{"formula": "Cd3ZnTe4", "sg": "Amm2", "case": "-1.5% uniaxial strain along [100]", "xc": "GGA-PBEsol", "energy relative to the unstrained structure [meV per atom]": 1.024, "applied uniaxial stress (σ > 0 for tension) [GPa]": -0.674}
{"formula": "Ga3AlP2Sb2", "sg": "R3m", "case": "+2.4% uniaxial strain along [11-20]", "xc": "vdW-DF2", "energy relative to the unstrained structure [meV per atom]": 3.325, "applied uniaxial stress (σ > 0 for tension) [GPa]": 1.643}
{"formula": "LiCuHfBr6", "sg": "R3", "case": "+2.25% shear strain between [1-100] and [0001]", "xc": "r2SCAN+D3(BJ)-ATM", "energy relative to the unstrained structure [meV per atom]": 0.218, "stress in shear [GPa]": 0.115}
{"formula": "ScAlN2", "sg": "P4/mmm", "case": "+1.2% biaxial strain in the (001) plane", "xc": "DFT-LDA", "energy relative to the unstrained structure [meV per atom]": 4.301, "average of the two in-plane principal stresses (tension taken as positive) [GPa]": 5.652}
{"formula": "2H-silicon", "case": "+1.5% shear strain between [1-100] and [0001]", "xc": "r2SCAN meta-GGA", "energy relative to the unstrained structure [meV per atom]": 0.755, "stress in shear [GPa]": 0.801}
{"formula": "Ga3Al2AsSb4", "sg": "R3m", "case": "-2.4% uniaxial strain along [0001], other dimensions held", "xc": "r2SCAN meta-GGA", "energy relative to the unstrained structure [meV per atom]": 6.007, "applied uniaxial stress (σ > 0 for tension) [GPa]": -2.916}
{"formula": "GeSi5N8", "sg": "F-43m", "case": "+0.8% uniaxial strain along [111]", "xc": "GFN1-xTB (tight binding)", "energy relative to the unstrained structure [meV per atom]": 0.823, "applied uniaxial stress (σ > 0 for tension) [GPa]": 3.566}
{"formula": "In2NP", "sg": "P3m1", "case": "+1.5% biaxial strain in the (0001) plane, other dimensions held", "xc": "GGA-PBEsol", "energy relative to the unstrained structure [meV per atom]": 5.110, "average of the two in-plane principal stresses (tension taken as positive) [GPa]": 2.615}